amorphous phase of In-Ga-Zn-O with 5:1:6 cation stoichiometry, Zn atom (neighbours O at 1.88, 1.88 and 1.90 Å; nearest metal Zn at 2.63 Å; 2.14 Å from the defect) at an O vacancy (charge +2; the missing O was bonded to 2 In and 2 Zn; nearest metals Zn at 2.1 Å, In at 2.2 Å, In at 2.6 Å, Zn at 2.8 Å and Zn at 3.1 Å); LAK ΔSCF on r2SCAN geometries (remark: not checked against measurements; a learned potential made the glass; without the cell's charged background, about 0.2 eV higher per unit of positive charge); zinc 2p core-level binding energy minus its mean value in the film without defects: 0.87 eV
a single Ta adatom on Ru(0001) under 3% of biaxial compression; r2SCAN+rVV10 (remark: this method missed its lab check on metal adatoms); adatom adsorption energy, E_ads = E(slab+atom) − E(slab) − E(atom): -7.780 eV
Si(110), with one H on each top Si atom, etch step (*Si)(*SiH)SiF2 + H2O2(g) → (*SiH)SiF2(OH) + *Si(OH) (H2O2 breaking the Si-Si back bond; once the site has reacted with 1 HF), 1.25 nm² cell; HSE06-D3(BJ)//r2SCAN+rVV10 (remark: not checked against measurements); initial-state adsorption energy Ead (negative for binding): -0.28 eV; energy of the product state with respect to the non-interacting reactants: -5.65 eV
polar orthorhombic (Pca21) ZrO2 with Ca on 6.25% of the cation sites and W on 6.25% of the cation sites, stress-free, one quasi-random Zr28Ca2W2O64 cell, lowest unconstrained path found for polarization reversal in 32 formula units; PBEsol (remark: not checked against measurements); switching barrier Eb: 16.1 meV per formula unit
MoI* → Mo* + I* on Si-terminated Mo5Si3(110); rev-vdW-DF2; Mo-I separation at the saddle point for the dissociating bond: 3.61 angstrom; abs(ν_imag) at the TS, rigid slab: 30 cm^-1; q_ads(TS), net Bader charge: -0.21 e; ZPE(TS) − ZPE(reactant state): -0.01 eV
clean W(110) + 7.1 H/nm², recoil ejection of W from the surface, kick along the outward normal to the W atom, which has 10 W-W and 3 W-H bonds to the surface and lies 1.07 Å below the highest atom, 0.85 nm² cell at 0 K, one trajectory after a recoil of 11.34 eV; r2SCAN molecular dynamics; maximum force opposing ejection of the W atom: 3.99 eV/Å; outward normal displacement of W at peak force: 1.84 angstrom; exit angle relative to the surface normal as the tungsten breaks free: 24 degrees; in-plane kinetic energy of W on leaving the surface: 0.13 eV; slab KE as W clears the surface: 0.44 eV; max atomic displacement (slab atoms, at the time of W escape): 0.42 angstrom
amorphous Al2O3 film on amorphous InGaZnO4, O atom (bonded to 1 H at 0.99 Å and 2 Al at 1.77 to 1.99 Å; bonded to the added H; 4.1 Å into the amorphous Al2O3 from the interface) at an O vacancy with added H (charge +3; 3.4 Å into the amorphous Al2O3 from the interface) in a stack; HSE06 ΔSCF (remark: atoms' shifts narrowly missed their lab check; one small model of the interface; includes a wider rearrangement of the stack; atoms move off their sites; the passivant doesn't stay bonded at the defect); defect-induced shift in the O 1s binding energy of the same atom: 1.75 eV
amorphous gallium zinc oxide with an atomic Ga:Zn ratio of 1:5, O atom (neighbours Ga at 1.85 Å (which has 3 O), Ga at 1.93 Å (5 O), Zn at 2.10 Å (4 O), Zn at 2.20 Å (4 O); 2.34 Å from the defect) at an O vacancy with one H 2.4 Å away (charge 0; as H on metal; the missing O was bonded to 1 Ga and 3 Zn; the metals nearest to the vacant site are Ga at 1.7 Å, Zn at 2.1 Å, Zn at 2.1 Å, Zn at 2.5 Å and Ga at 3.2 Å); r2SCAN (remark: a learned potential made the glass; this form is never the stable one in HSE06); Ns↑ − Ns↓ in the atom's PAW sphere: 0.007 electrons; l = 1 projected spin population in the atom's PAW augmentation sphere: 0.066 electrons
reaction MoCp2* + H* → Mo(Cp)* + CpH* on Si-terminated hexagonal MoSi2(10-11); harmonic transition-state theory on RPBE//rev-vdW-DF2 (remark: the surface itself rearranges; the path may rise further; only an estimate, as no saddle converged); log10 of the forward rate constant in s⁻¹ at 200 °C, per site at unit coverages: 0.1; log10 of the forward rate constant in s⁻¹ at 300 °C, per site at unit coverages: 2.5; log10 of the forward rate constant in s⁻¹ at 400 °C, per site at unit coverages: 4.2
monoclinic HfO2 (P21/c), Zr on Hf's site next to interstitial O, charge +1, spin 1/2, about C1 symmetry, nucleus: Zr with 8 O at 2.10 to 2.29 Å, part of the defect, 2.18 Å from the atom with the most spin; HSE06 (remark: this charge is never the stable one; the isotropic part is numerically unsure by about 3 MHz; the isotropic part lacks core polarization); ⁹¹Zr principal hyperfine coupling constant of smallest magnitude: 8.96 MHz; ⁹¹Zr hyperfine interaction tensor eigenvalue of second-largest magnitude: 9.66 MHz; ⁹¹Zr principal hyperfine coupling constant of largest magnitude: 10.0 MHz
amorphous indium zinc oxide with an atomic In:Zn ratio of 5:1, In atom (bonded to 6 O at 2.12 to 2.34 Å) (the 3rd highest in coupling of 3 such), defect-free, quenched sample 4; HSE06 on r2SCAN geometries (remark: such values missed their lab check, which had only other elements; a learned potential made the glass; the sign means little, as η is near 1); ¹¹⁵In nuclear quadrupole coupling constant (C_Q): -191 MHz
amorphous gallium zinc oxide with an atomic Ga:Zn ratio of 1:2, Zn atom (bonded to 3 O; to 4 O without the defect; 2.74 Å from the defect) at an O vacancy (charge +2; the missing O was bonded to 1 Ga and 3 Zn; nearest metals Zn at 2.5 Å, Zn at 2.7 Å, Zn at 2.8 Å, Zn at 2.9 Å and Ga at 3.0 Å); r2SCAN (remark: such values missed their lab check; a learned potential made the glass; includes a lasting rearrangement of the glass; the sign means little, as η is near 1); QCC C_Q for Zn-67: 50.0 MHz; EFG tensor asymmetry: 0.93